Simulation summary

## Na2 Pt1 [P6_3/mmc]
PBEsol results
calculated Eg: 0.00 eV

## GeSi2N4 [Pm]
MACE-MPA-0 (machine-learned potential) results
E_f: -0.79 eV/atom

## Cd1 S1 Se1 Zn1 [Cm], neutral cadmium self-interstitial, 36-atom supercell
PBE results
maximum displacement of a host atom from its unrelaxed position: 0.160 Å

## L10 CoPt, (101) surface plane, film 10.9 angstroms in thickness
PET-OMat-S (machine-learned potential) results
E_surf: 1.71 J m-2

## Na2 Nb1 O6 Ta1 [P4/mmm]
PBEsol results
remark: doubtful
hole effective mass mh* harmonically averaged over directions: 1.597 mₑ

## normal spinel Mg2SnO4 [Fd-3m]
PBEsol results
G_VRH: 66.69 GPa
polycrystalline Young's modulus (Hill): 174.5 GPa
elastic stiffness c11: 202.6 GPa
elastic stiffness c12: 126.5 GPa
elastic stiffness c44: 97.05 GPa

## C5 Ta4 [I4/m], (001) surface plane, film 8.8 angstroms in thickness
optB86b-vdW results
density of electronic states g(E) within roughly 0.2 eV on either side of the Fermi level: 0.409 states/eV per atom

## Li1 Pd7 [Fm-3m], neutral lithium vacancy, 32-atom supercell
PBEsol results
remark: doubtful
density of electronic states g(E) within roughly 0.4 eV on either side of the Fermi level: 1.204 states/eV per atom

## Ge1 O6 Si2 [C2]
RPBE results
remark: doubtful: it includes the strain energy of another functional's geometry
mixing energy relative to SiO2 and GeO2 in the P3221 structure: 12.86 meV atom⁻¹

## Mo1 S1 Se3 W1 [Cm], free-standing 2D crystal, 1 monolayer
HSE06 results
remark: doubtful
ionisation energy: 5.89 eV

## As2 Cu1 Ni1 Sr1 [I-4m2]
PBEsol results
E_f: -0.60 eV/atom

## Al1 B2 Ga1 P4 [P-42m]
PBE results
mean atomic volume: 16.0 Å³ per atom